1. GaAl2As3 (Pm): PET-MAD-S 1.6 (machine-learned potential) enthalpy of formation -0.56 eV per atom
2. La4Ni3Sb8 (P-4m2), neutral La vacancy (13-fold site), 30-atom cell: MVS near-Fermi-level density of states (DOS, window half-width ≈ 0.4 eV) 0.555 states/eV per atom
3. monoclinic Ba3LaS4 (P2/c): r2SCAN cell length a 7.701 Å, unit cell dimension b 8.869 Å, lattice parameter c 7.641 Å
4. tetragonal NbVFe2 (P4/mmm), (110) slab, 7.9 Å film: r2SCAN (remark: doubtful: it includes the strain energy of another functional's geometry) E_surf 2.39 J m-2
5. monoclinic Sr2Sc2O5 (C2/m), neutral O self-interstitial, 36-atom cell, from the pure elements: AM05 (remark: doubtful: it includes the strain energy of another functional's geometry) formation energy E_f -0.31 eV
6. SrPb2Te3 (P-3m1): SOGGA (remark: without LO-TO splitting) highest-frequency Γ mode without LO–TO splitting 138 cm⁻¹
7. trigonal Zr6CN (P-31c), neutral N-site vacancy, 32-atom cell: PBEsol near-Fermi-level density of states (DOS, window half-width ≈ 0.4 eV) 0.939 states/eV per atom
8. AgZn2AlS4 (I-42m): PET-OMat-S (machine-learned potential) stiffness matrix element C44 35.71 GPa, νH 0.324, speed of sound (longitudinal, polycrystalline) 5.125 km s⁻¹, transverse elastic wave velocity in the polycrystal 2.618 km s⁻¹, Debye temperature from elastic constants 317.0 K
9. tetragonal RhPd2Cu9 (P4/mmm), Pt replacing Pd, 1 in 8: SG4 near-Fermi-level density of states (DOS, window half-width ≈ 0.4 eV) 0.613 states/eV per atom
10. trigonal Ba6Pd2Zn (P-31m), (11-20) slab, 15.7 Å film: HISS E_vac − EF 2.26 eV
11. orthorhombic Pd2Al (Pnma), (100) slab, 8.1 Å film: r2SCAN average nearest-neighbor distance 2.549 Å, z_max − z_min of the slab's atomic positions 7.347 Å, separation of the closest pair of atoms 2.506 Å
12. rhombohedral Ti2Mo5 (R-3m), (0001) slab, 6.4 Å film: r2SCAN near-Fermi-level density of states (DOS, window half-width ≈ 0.2 eV) 1.588 states/eV per atom
13. monoclinic Pb6S4SeTe (Cm), neutral Pb-site vacancy (next to 1 S, 2 Se and 2 Te), 36-atom cell: r2SCAN+rVV10 theoretical widest band gap in the vicinity of the Fermi level 0.965 eV, theoretical electronic gap between occupied and empty levels 0.965 eV
14. rhombohedral LaYSeS (R3m), (11-20) slab, 8.0 Å film: PET-OMat-S (machine-learned potential) E_surf 0.85 J m-2
15. CaAg2S2 (P-3m1), (11-20) surface, 8.3 Å film: r2SCAN valence band maximum below the vacuum level 4.84 eV
16. trigonal Ba4SrTa4O15 (P-3m1): r2SCAN conduction-band effective mass 0.94 m0